Q: What does r²SCAN give for perovskite cadmium hafnate?
A: The ΔE(VB1–VB2) is 0.00 eV.

Task: estimate the r2SCAN+U result for FeP4O11 in P-1.
Answer: C24 1.8 GPa, C25 3.4 GPa, C26 -1.8 GPa, C34 7.8 GPa, C35 7.4 GPa and C36 0.3 GPa

Q: What does r²SCAN give for Dy5Ho3N8 in R-3m, #166?
A: The V/N is 14.5 Å³ per atom.

Q: What does r2SCAN+U give for AgV6O15 in P-1, #2?
A: The V/N is 11.9 Å³ per atom.

Q: What does r2SCAN+rVV10 give for BaYAgTe3 in P21/m, #11?
A: The G-modulus is 20.2 GPa, the Young's modulus of elasticity is 51.4 GPa, the Poisson's ratio ν is 0.27, the mass density is 5.97 g cm⁻³, the bulk modulus is 36.3 GPa and the universal anisotropy index A^U is 0.87.

Task: estimate the r²SCAN result for LaAu3Al3 in Pmmn.
Answer: compression modulus 107 GPa

Task: estimate the r2SCAN+rVV10 result for FrAm2Cl8 in C2/m, #12.
Answer: average Fr Bader charge 0.89 e, average Am Bader charge 2.11 e and average Cl Bader charge -0.64 e

Task: estimate the r²SCAN result for NaYb2F7 in Cmm2, #35.
Answer: nearest-neighbour bond length d(Yb–F) 2.14 Å and nearest-neighbour bond length d(Na–F) 2.19 Å

Q: What does r2SCAN+rVV10 give for C12H13CdI2N5 in P-1, #2?
A: The energy above the hull (EAH) is 212 meV per atom, the cohesive energy of the solid is 4.65 eV atom⁻¹, the mass density is 2.42 g cm⁻³ and the E_form (SOC) is -0.069 eV atom⁻¹.

Q: What does r²SCAN give for CaPd2InGa in P4/nmm, #129?
A: The average Bader volume of Ca is 14.6 Å³, the average Bader volume of Pd is 24.2 Å³, the average Bader volume of In is 22.1 Å³ and the average Bader volume of Ga is 16.8 Å³.

Task: estimate the r2SCAN+rVV10 result for Au3ZrTe4 in P-43m.
Answer: V/N 29.3 Å³ per atom

Task: estimate the r2SCAN+rVV10 result for Ba6N3Br2Cl in C2/m, #12.
Answer: electron effective mass m* 0.57 m_0

Q: What does HSE give for La2BiH3 in C2/m, #12?
A: The calculated direct band gap is 1.09 eV, the calculated band-gap energy (incl. SOC) is 0.60 eV and the calculated direct band gap with SOC is 0.78 eV.

Q: What does r²SCAN give for Ca3Ir2Zn9 in Immm?
A: The DOS at E_F with SOC is 0.44 per eV per atom and the cohesive energy with SOC is 2.64 eV atom⁻¹.

Q: What does r²SCAN give for BaCuSi2 in Pmmn, #59?
A: The absorption cross section per unit volume of a small sphere in water from 400 to 700 nm is 10 μm²/μm³ and the absorption cross section per unit volume of a small sphere in water from 700 to 1350 nm is 5.7 μm²/μm³.

Q: What does r²SCAN give for Cr8Fe in I4/mmm, #139?
A: The total magnetic moment per atom is 0.00 μ_B/atom.

Task: estimate the r2SCAN+U result for LiCrW2O8 in C2/c, #15.
Answer: compression modulus 131 GPa

Task: estimate the r²SCAN result for Nb3V8In in P3m1, #156.
Answer: CIE 1976 lightness 81, a* (CIELAB colour) 1, yellowness (b*) 0.00 and C*_ab 1

Task: estimate the r2SCAN+rVV10 result for CsRbTlBr3 in P21/m.
Answer: average Cs Bader charge 0.84 e, average Rb Bader charge 0.84 e, average Tl Bader charge 0.64 e and average Br Bader charge -0.77 e

Task: estimate the r2SCAN + SOC result for CaAl2Se4 in P4/nbm, #125.
Answer: spin splitting of the valence band 0.00 meV, valence-band spin-splitting coefficient α 0.00 eV Å, SOC-induced conduction-band spin splitting 0.00 meV and linear spin-splitting coefficient of the conduction band 0.00 eV Å

Task: estimate the r2SCAN+U result for Nd2NiO4 in P42/ncm, #138 (remark: 4f moments left out).
Answer: d ln M/d ln V 0.09 and bulk modulus 145 GPa

Task: estimate the r²SCAN result for AgNb2O6 in P21/c, #14.
Answer: formation energy per atom -2.24 eV atom⁻¹

Q: What does r²SCAN give for BaCa2ZnO4 in Cmcm, #63?
A: The compression modulus is 104 GPa.

Task: estimate the r2SCAN+U+rVV10 result for Cs3TlV2Cl9 in C2/m, #12.
Answer: mean-field ordering temperature 106 K, θ_CW 71 K and spin-wave bandwidth 58 meV